DFT results

Sn3Se4, Ga substituting for Sn (site 1 of 2) in a sheet, 1 in 12 by DFT (PBEsol) → workfunction 5.0 eV
Ti₃Ru₂NiGa₂Al (space group Amm2, #38) by MVS → N(E) within ~0.4 eV of E_F 0.603 states/eV per atom
Sr₃MgPd₃ (space group Cmcm, #63) by HSE06 hybrid DFT → volume 27 Å^3/atom
BaLaTi₂O₅ (space group P4/mmm, #123), substitutional Hf impurity at the Ba site, 1 in 4 by HSE06 hybrid DFT → ΔE_sub 4.2 eV
YAg2Si2 (space group I4/mmm), Ti substituting for Y, 1 in 5 by PET-OMat-S (machine-learned potential) → ΔE_sub 2.4 eV
LaCoAl (space group Pbcm, #57), substitutional Ir impurity at the Co site, 1 in 8 by r2SCAN meta-GGA → ΔE_sub -1.8 eV
CrFe5Ni6 (space group C2/m), neutral Ni-on-Fe antisite (next to 4 Fe and 8 Ni), 24-atom cell, from the pure elements by r2SCAN meta-GGA → E_form -0.1 eV
K₂NaBi (101̄0) (space group P6₃/mmc, #194), 14.8 Å film by HSE06 hybrid DFT → calculated band gap 0.0 eV
BaFeSi₃ (100) (space group I4mm, #107), 6.4 Å film by PBEsol+SOC → surface formation energy 1.0 J m-2
Sr₂Ni₂SbAsN (space group P1, #1) by HSE06 hybrid DFT (remark: doubtful: it includes the strain energy of another functional's geometry) → enthalpy of mixing ΔH_mix from the C2/m end members Sr₂Ni₂As₂N and Sr₂Ni₂Sb₂N 15.63 meV/atom
Sc₅SbTe₅ (space group P1̄, #2), neutral Te vacancy (site 1 of 3), 33-atom cell, from the pure elements by DFT-LDA (remark: doubtful: it includes the strain energy of another functional's geometry) → E_form 3.5 eV
Ti₂TeSe₆ (space group C2/m, #12), 2D sheet, 2 layers by HSE12 → CBM depth below vacuum 4.8 eV
Rb3CrH6 (space group Fm-3m), (110) surface, 12.3 Å film by DFT (PBEsol) → largest atomic spin magnetic moment 2.241 μB
SrCrF₆ (112̄0) (space group R3̄m, #166), 7.1 Å film by vdW-DF2 → largest atomic spin magnetic moment 1.829 μB
IrNi5 (space group C2/m) by HSE06 hybrid DFT → N(E) within ~0.2 eV of E_F 0.373 states/eV per atom, spin polarization P close to the Fermi level -42.71 %, largest atomic spin magnetic moment 1.042 μB
SrPd₄In (space group F4̄3m, #216), substitutional Cu impurity at the Pd site, 1 in 16 by DFT-LDA → N(E) within ~0.4 eV of E_F 0.424 states/eV per atom
BaSr3Mg2Si4O14 (space group Cm) by r2SCAN meta-GGA → electron effective mass m* 0.46 m_0
tetragonal antiperovskite Li₂HOCl, 2D sheet, 1 layer by rVV10 → formation energy -1.7 eV/atom
Cd₃Hg₄ZnS₈ (space group Pm, #6), neutral Cu interstitial, 32-atom cell, from the pure elements by r2SCAN meta-GGA → E_form 1.5 eV
NaHgF3 (space group R3c), (11-20) surface, 11.7 Å film by DFT-LDA → calculated band gap 2.0 eV
Mg₂Sc₃Ni₂, slab model of the (110) surface, about 11 Å thick (on the ordered crystal's own axes), with Cd for the outermost Mg by HSEsol → calculated band gap 0.0 eV
Bi2Sb2S3Te3, Cd substituting for Bi in a sheet, 1 in 4 by r2SCAN meta-GGA (remark: doubtful) → ΔE_sub -0.1 eV
Hf₅Te₄ (space group I4/m, #87), substitutional Mo impurity at the Hf site (12-fold site), 1 in 15 by HSE06 hybrid DFT → ΔE_sub 0.4 eV
InSeF (space group C2/m, #12), 2D sheet, 1 layer by rev-vdW-DF2 → energy of cleavage 0.2 J m-2